r2SCAN+rVV10 predicts that an inhibitor layer of pentanenitrile (bound by BuCN → C5H8N* + ½ H2) on bare Cu(111) surface (inhibitor coverage 0.7 nm⁻² (molecules), 1.48 nm² cell) (remark: this layer may not form) has a mean d_N-Cu at the adsorbate-surface interface of 2.03 Å, a mean Bader charge of the largest adsorbed fragment of a molecule of -0.57 e and a Δμ per cell vs. the uninhibited surface (positive for positive end outward) of 0.37 e Å.